DFT results

With DFT (r2SCAN), we obtain for an O atom (bonded to 2 In, 1 Ga and 1 Zn; 2.60 Å from the defect) at an O vacancy holding two H (charge 0; as two H on metals; the missing O was bonded to 3 In and 1 Zn; nearest metals Zn at 1.9 Å, In at 2.2 Å, In at 2.2 Å, In at 2.3 Å and Zn at 3.0 Å) in InGaZnO₄ in the amorphous state (remark: such values missed their lab check; a learned potential made the glass; the sign means little, as η is near 1) a C_Q (e²qQ/h) of ¹⁷O of -3.07 MHz and a ηQ of 0.97.